Simulation summary

According to PBE0-D3(BJ)//ωB97X-D3(BJ), the gas-phase dissociative ionization e⁻ + nBuNH2 → CH3CH2CH2CH2NH + H⁺ + 2 e⁻ (parent molecule: butylamine) has a thermochemical threshold energy at 0 K of 17.68 eV.
According to PBEsol ΔSCF on r²SCAN+rVV10 geometries, a C atom (in C6H5CoO; bonded to O and Co, and to 3 Mo of the surface) of the adsorbed product of the step CoCp(CO)2 → Co(C5H5)(CO)* + CO* on adsorbate-free Mo(110) (at a coverage of 0.89/nm²) (remark: not checked against measurements; the product may have lower forms) has a core-level C 1s binding-energy shift (relative to C bonded to O and Co in gaseous CoCp(CO)2, after adding the adsorbate-free surface's work function) of -3.44 eV.
According to r²SCAN-D4/SMD//B3LYP-D4, the Ga(OH)$_2$(H$_2$O)-SbH$_2$ + Br$_2$ reaction in water (Ga–Sb bond oxidation, cluster model of GaSb) (3 further explicit waters, etchant at 1 mol/L) (remark: this method missed its lab check; includes the metal's uptake of water; the metal may hold too few waters) has a Gibbs energy of the reactant complex relative to the separated reactants (25 °C) of -19.3 kJ/mol and a Gibbs energy of the product complex relative to the separated reactants (25 °C) of -272.1 kJ/mol.
At the r2SCAN level, an H atom (of a hydroxyl; nearest O at 1.000 and 1.71 Å; its O has Ga at 1.85 Å (which has 4 O), In at 2.21 Å (6 O)) at interstitial H (charge +1; as a hydroxyl; nearest metals Ga at 2.4 Å, In at 2.6 Å, In at 2.9 Å, Zn at 3.0 Å and Ga at 3.1 Å) in amorphous In-Ga-Zn-O (In:Ga:Zn = 2:3:1) (remark: such values missed their lab check, which had only other elements; a learned potential made the glass; includes a lasting rearrangement of the glass) shows a quadrupole coupling C_Q of ²H of 0.192 MHz and a field-gradient asymmetry η of 0.14.
According to RPBE//r²SCAN+rVV10, the reaction O-Sn(NMe2)3* → O-SnH(NMe2)2* + MeN=CH2 (β-hydride elimination; following O-H* + Sn(NMe2)4 → O-Sn(NMe2)3* + HNMe2; the grafted Sn is bonded to one O and one OH of the surface) on hydroxylated rutile SnO$_2$(110) at terminal and bridging OH coverages of 4.7 and 4.7 per nm² (1.29 nm² surface cell) (remark: not checked against measurements; other bonds change too; sensitive to the slab's thickness) has a reaction energy (to the separated products) of 0.30 eV, a reaction energy (to the adsorbed products, before desorption) of 0.46 eV and a desorption energy of the gaseous product of -0.16 eV.
According to r²SCAN+rVV10, the reaction Mn* + 2 Cl* + 2 NH3(g) → Mn vacancy + MnCl2(NH3)2(g) at a top Mn atom (originally bonded to 5 Cl) on MnCl2(10-14) (1.58 nm² cell) (remark: not checked against measurements) has an overall reaction energy per atom removed of 0.78 eV.
According to r²SCAN-D4/SMD//B3LYP-D4, H$_3$O⁺-assisted hydrolysis of Si(OSiH$_3$)$_2$(OH)–OSiH$_3$ (a cluster mimicking SiO$_2$) at the Si–O bond in water (plus 3 explicit H2O, etchant conc. 1 M, proceeding associatively) (remark: this method missed its lab check; probably too high, as the hydronium must stay beside the bond) has a Gibbs energy barrier at 25 °C (largest rise from the reactants or any minimum reached first) of 85.0 kJ/mol and a log10 of the Eyring rate per bond in s⁻¹ (25 °C, 1 mol/L of etchant) of -2.1.
According to r²SCAN-D4//PBE0-D3(BJ), the gas-phase reaction SnH3(OiPr) → SnH3(OH) + propene (remark: not checked against measurements) has a reaction enthalpy at 298 K of 63.3 kJ/mol.
According to HISS, a Si dangling bond (backed by three Si, a centre of the Pb family) near the interface of SiO$_2$/Si$_{0.75}$Ge$_{0.25}$(110) interface with the Si$_{0.75}$Ge$_{0.25}$ strained to Si (0.9 Å into the Si0.75Ge0.25 from interface 1, total charge 0, reaction: Si• + H2O → Si-OH + H) (remark: one path at one site in one model; the bonds that change differ from those named; the released atom ends up bonded, not free; not checked against measurements) has a reverse barrier of 0.96 eV.
At the transition-state theory on optB88-vdW//r²SCAN+rVV10 level, the reaction [C5H14NSi]* + HfCp2Me2 → Me* + [C5H14NSi]Hf(C5H5)2Me* (HfCp2Me2 = bis(cyclopentadienyl)dimethylhafnium) at a full inhibitor layer of (dimethylamino)trimethylsilane (bound by SiMe3(NMe2) → SiC5H14N* + ½ H2; 2.0 per nm²) on clean tungsten (110) surface (1.48 nm² periodic slab, gas held at 10 Pa) (remark: not checked against measurements; from a constrained structure, not a true saddle; other bonds change too; the product can fall back, so it assumes a further step that takes 1 s; with estimated vibrations) shows a log10 of the net rate per site in s⁻¹, ignoring competing reactions (150 °C) of -17.7, a log10 of the net rate per site in s⁻¹, ignoring competing reactions (250 °C) of -15.1 and a log10 of the net rate per site in s⁻¹, ignoring competing reactions (350 °C) of -14.5.
At the r²SCAN+rVV10 level, C$_2$H$_2$ adsorbate on a bare germanium (100) substrate, p(2×2) buckled-dimer surface (associative (non-dissociative) adsorption at 0.78 nm⁻²) shows a deformation energy of the surface of 0.55 eV, a deformation energy of the adsorbate of 2.47 eV, an interaction energy of the deformed adsorbate and surface of -5.07 eV, a nonlocal dispersion term of the adsorption energy of -0.16 eV, a zero-point energy change on adsorption of 0.10 eV and a highest harmonic wavenumber of the adsorbate of 3124 cm-1.
At the r2SCAN level, an O atom (bonded to 2 In and 1 Ga; 2.73 Å from the defect) at an O vacancy holding one H (charge -1; as H on metal; the missing O was bonded to 2 In and 2 Ga; nearest metals Ga at 2.0 Å, In at 2.2 Å, In at 2.4 Å, Ga at 2.5 Å and Ga at 3.3 Å) in amorphous In-Ga-O with In:Ga = 3:1 (remark: such values missed their lab check; a learned potential made the glass; it may ionize in a larger cell; metals trap two of the electrons, and in HSE06 such forms are almost never as stable as charge +1; includes a lasting rearrangement of the glass) shows a quadrupole coupling C_Q of ¹⁷O of 4.82 MHz and a field-gradient asymmetry η of 0.44.
At the ωB97M-V//ωB97X-D3(BJ) level, the gas-phase dissociative electron attachment e⁻ + Si(OH)3(OMe) → Si(OH)3⁻ + OCH3 (remark: not checked against measurements) shows a thermochemical threshold energy at 0 K of 3.88 eV.
According to rev-vdW-DF2, CH$_3$C(C)CH adsorbed on the (110) facet of Mo$_3$Si with Si as the terminating layer (remark: this method missed its lab check) has a formation energy (against CH4(g) and H2(g)) of 3.56 eV.
According to RPBE on r²SCAN+rVV10 geometries, one Bi atom on a perfect, vacancy-free 1T-TiS$_2$ ML sheet (freestanding) (remark: not checked against measurements; assumes that the spin changes freely) has a barrier to pass through the sheet from where it lands of 3.39 eV.
According to scalar-relativistic CCSD(T), a free pair of neutral carbon and chromium atoms (spin-polarized (unrestricted), lowest state found) (remark: unlike r2SCAN's) has a net number of unpaired spins (0.5 Å apart) of 0.00.
At the PBEsol ΔSCF on r²SCAN+rVV10 geometries level, a surface Ir atom (bonded to 9 Ir, and to N of the adsorbate; 0.1 Å above the adsorbate-free surface's top heavy atom; one of 2 alike) beside intact adsorbed N2H4 on bare Ir(111) (coverage 0.98 per nm²) shows a core-level Ir 4f7/2 binding energy (from the Fermi level, calibrated to one measured line) of 60.72 eV and a core-level Ir 4f7/2 binding-energy shift (relative to the substrate's own line) of -0.09 eV.
At the PBE0-D3(BJ)/SMD//B3LYP-D4 with no outer waters level, the aqueous equilibrium [Au(H2O)2]⁺ + C2H7NO ⇌ [Au(C2H7NO)(H2O)]⁺ + H2O (ligand, in any protonation state: ethanolamine) (remark: the same calculation in ωB97M-V/SMD missed its lab check; the method's mean absolute error on like measurements is 8.8 log units) shows a log10 of the binding constant at 25 °C of 15.4.
According to r²SCAN+rVV10, tetragonal (P42/nmc) HfO$_2$ doped with 6.25 at.% Si (cation basis) (in-plane cell vectors of the polar phase's (001) plane scaled by +3% biaxial strain, own orientation of lowest energy, one special quasi-random Hf$_{30}$Si$_2$O$_{64}$ cell) (remark: the tetragonal cell is distorted, and is tetragonal only on average) has a mean Bader charge of Si of 3.31 e, a mean Bader charge of Hf of 2.73 e and a mean Bader charge of O of -1.38 e.
At the r²SCAN+rVV10 level, a 6-layer stack of InSe in AbbA BccB CaaC AbbA BccB CaaC stacking (sites lettered from the bottom, anions in capitals) (remark: not checked against measurements) shows a share of the conduction band minimum on layer 5 from the bottom of 18 % and a share of the conduction band minimum on layer 6 from the bottom of 11 %.
According to PBEsol, Ir_1 on Cu(100) (remark: the same calculation in r2SCAN+rVV10 missed its lab check on barriers) has a hopping diffusion barrier in the easiest direction of 1.195 eV and a barrier for exchange with a surface atom of 0.677 eV.
According to PBE0-D3(BJ), the gas-phase reaction WEt5 → WHEt4 + C2H4 has a magnitude of the transition state's imaginary frequency of 160 cm-1, a C-H distance in the transition state (breaking bond) of 1.996 Å, a W-C distance in the transition state (breaking bond) of 2.493 Å and a W-H distance in the transition state (forming bond) of 1.684 Å.
According to rev-vdW-DF2, I_ad on free-standing ML 2H-WS$_2$ (remark: such values missed their lab check) has a transition level above valence band (+1/0) of -0.14 eV, a transition level below conduction band (+1/0) of 2.01 eV, a transition level relative to the vacuum level (+1/0) of -6.07 eV, a transition level above valence band (0/-1) of 1.21 eV, a transition level below conduction band (0/-1) of 0.66 eV and a transition level relative to the vacuum level (0/-1) of -4.72 eV.
At the ωB97M-V//ωB97X-D3(BJ) level, the gas-phase dissociation ZnMe(OPh)⁺ → Zn(OPh)⁺ + CH3 (remark: not checked against measurements; a ground state's spin is unsure) shows a dissociation energy at 0 K of 3.24 eV.